Computed values

[scalar-relativistic r²SCAN] isolated system of two neutral calcium atoms, lowest electronic state found, the interaction energy over the bare nuclei's repulsion (remark: not checked against measurements): screening function (1.8 Å apart) = 0.00194, screening function (2 Å apart) = 0.00120, screening function (2.2 Å apart) = 0.000799, screening function (2.4 Å apart) = 0.000559, screening function (2.6 Å apart) = 0.000410, screening function (2.8 Å apart) = 0.000270
[HSE06 at r²SCAN's lattice] alpha-aluminum oxide, H(i)-Hf(Al), charge -2, C1 symmetry, local vibrational mode: the highest of 3, an asymmetric Al-H-Hf stretch: harmonic wavenumber = 1843 cm-1
[optB86b-vdW] a 3-layer stack of WSi2N4 in AbBcBbA BcCaCcB AbBcBbA stacking, sites lettered from the bottom, anions in capitals (remark: not checked against measurements): spacing between the facing atomic planes of layers 1 and 2 (from the bottom) = 2.989 Å, spacing between the facing atomic planes of layers 2 and 3 (from the bottom) = 2.989 Å
[DFT-PBEsol] Cu2Al3 (P-3m1), Al on Cu's site paired with one Cu vacancy (remark: the same calculation in r2SCAN missed its lab check on diffusion in compounds): effective formation energy (stoichiometric crystal at 300 °C) = 1.43 eV
[LAK on r²SCAN geometries] amorphous indium gallium zinc oxide with an atomic ratio of In:Ga:Zn = 3:1:2, In atom (bonded to 5 O at 2.03 to 2.28 Å), defect-free, quenched sample 6 (remark: such values missed their lab check, which had only other elements; a learned potential made the glass): quadrupole coupling C_Q of ¹¹⁵In = -318 MHz
[r²SCAN+rVV10] a shorted capacitor of polar (Pca21) HfO2 (001) between Ta-ended TaN(111) electrodes, 8 cation planes thick, rock-salt TaN strained to fit the film, abrupt single-domain model, polarization counted from cubic fluorite, planes counted from the interface that the polarization points away from (remark: not checked against measurements; an electrode reconstructed): mean cation Bader charge in cation plane 1 = 2.40 e, mean cation Bader charge in cation plane 2 = 2.65 e, mean cation Bader charge in cation plane 3 = 2.65 e, mean cation Bader charge in cation plane 4 = 2.65 e, mean cation Bader charge in cation plane 5 = 2.65 e, mean cation Bader charge in cation plane 6 = 2.65 e
[rev-vdW-DF2] an adlayer of atomic Br on Si-terminated TaSi2(10-12), 1.53 nm² cell (remark: not checked against measurements; the surface itself rearranges; at best metastable in rev-vdW-DF2; may be far too high, as forms that rebuild the surface were set aside): mean formation energy per adsorbate (11.8 per nm², against Br2(g)) = -1.06 eV
[transition-state theory on optB88-vdW//r²SCAN+rVV10] hydroxylated m-ZrO2(-111) surface (4.5 bridging OH/nm²), reaction O-H* + HfCl4 → O-HfCl3* + HCl at a full inhibitor layer of (dimethylamino)trimethylsilane (bound by SiMe3(NMe2) + H* → SiC3H9* + C2H7N; 3.0 per nm²), less one molecule per cell,, 1.33 nm² cell, gas at 10 Pa (remark: not checked against measurements; with estimated vibrations): Arrhenius activation energy of the reaction from the adsorbed state (250 °C) = 0.56 eV, log10 of the rate constant of the reaction from the adsorbed state in s⁻¹ (250 °C) = 7.7, log10 of the reverse rate constant in s⁻¹ (250 °C) = 7.6, Arrhenius activation energy of desorption of the gaseous product (250 °C) = 0.26 eV, log10 of the rate constant of desorption of the gaseous product in s⁻¹ (250 °C) = 12.7, log10 of the reaction probability per collision (250 °C) = 0.0
[HSE06-D3//r²SCAN+rVV10] AlCl3 adsorbed on the α-quartz SiO2(0001) surface bearing 9.7 F atoms per nm², coverage 0.70 per nm², intact (remark: not checked against measurements; counts from the monomer, though the vapour can be largely dimers): adsorption energy (negative if bound) = -0.69 eV
[LAK on r²SCAN geometries] amorphous-phase InGaZnO4, O atom (bonded to 2 In, 1 Ga and 1 Zn; 3.68 Å from the defect) at interstitial H (charge -1; as H on metal; nearest metals Zn at 1.7 Å, Zn at 1.7 Å, Zn at 2.6 Å, Zn at 2.8 Å and Zn at 3.3 Å) (remark: such values missed their lab check; a learned potential made the glass; usually not the lowest form at this charge; includes a lasting rearrangement of the glass): quadrupole coupling C_Q of ¹⁷O = -1.67 MHz
[DFT-HSE06] 4H-silicon carbide, Mn(Si), 4H polytype, charge +1, spin 1, on the hexagonal site of Si, about C3v symmetry, nucleus: C with 4 Si at 1.87 to 1.90 Å, 3.61 Å from the atom with the most spin, mean of 3 alike (remark: may be spin-contaminated): principal ¹³C hyperfine value (smallest in size) = -0.02 MHz, principal ¹³C hyperfine value (middle in size) = 0.13 MHz, principal ¹³C hyperfine value (largest in size) = 1.75 MHz, core-polarization part of the isotropic ¹³C hyperfine coupling = 0.05 MHz
[DFT-PBEsol] rutile TiO2 with 2 Ti replaced by Al and 1 oxygen vacancy in a supercell of 8 formula units, lowest arrangement found, (110) film strained 50% of the way to the lattice of RuO2, space group Cm, the ideal rutile cell's axes a ≤ b (remark: not checked against measurements; undoped rutile TiO2 comes out much too soft; includes local shifts around the defects): mean polar displacement of Ti along a = 0.043 Å, mean polar displacement of Ti along b = 0.043 Å, mean polar displacement of Ti along c = 0.066 Å
[transition-state theory on optB88-vdW//r²SCAN+rVV10 (no better than guessing on published processes)] Ru(0001), with a full layer of H in fcc hollows versus methylated amorphous SiO2 (a model of SiOCH), with 2.8 Si-CH3 and 1.4 OH per nm², initial uptake of bis(ethylcyclopentadienyl)ruthenium after the inhibitor (dimethylamino)trimethylsilane (100 Pa; a layer with a one-molecule gap in each cell wherever it stays, which leaves SiOCH with none), precursor at 10 Pa (remark: r2SCAN+rVV10 missed its lab check on sticking probabilities; first steps on ideal surfaces, not a film's selectivity; one patch of a glass that a learned potential made; the limits are for a further step that takes 1 s or no time; the slab may have a lower form; this approach missed its lab check on selectivity; uptake on H-covered Ru may be too high; uptake on SiOCH may be too high): lower limit of log10 of the uptake rate on H-covered Ru over that on SiOCH (150 °C) = 0.9, upper limit of log10 of the uptake rate on H-covered Ru over that on SiOCH (150 °C) = 4.6
[detailed balance with unit sticking on optB88-vdW//rev-vdW-DF2] AlCl3 adsorbed on Al-terminated Al3Ta(110) (remark: the same calculation in rev-vdW-DF2 missed its lab check on binding energies): log10 of the desorption rate constant in s⁻¹ (200 °C) = -7.2, log10 of the desorption rate constant in s⁻¹ (300 °C) = -3.1, log10 of the desorption rate constant in s⁻¹ (400 °C) = -0.3
[transition-state theory on HSE06-D3(BJ)//r²SCAN+rVV10] wurtzite CoO(0001) with 5.7 bridging OH per nm² (a model of cobalt's native oxide), 3-hexyne adsorbed, 1.40 nm² cell (remark: not checked against measurements): Arrhenius activation energy of molecular desorption (250 °C) = 0.61 eV, log10 of the rate constant of molecular desorption in s⁻¹ (150 °C) = 9.5, log10 of the rate constant of molecular desorption in s⁻¹ (250 °C) = 10.9, log10 of the rate constant of molecular desorption in s⁻¹ (350 °C) = 11.9, log10 of the rate constant of molecular desorption in s⁻¹ (450 °C) = 12.5
[r²SCAN+rVV10] pristine W(110), WCl5 adsorbed on a full inhibitor layer of aniline (bound by aniline → C6H6N* + ½ H2; 2.0 per nm²), less one molecule per cell,, 1.48 nm² cell (remark: not checked against measurements): molecular adsorption energy (negative if bound) = -6.57 eV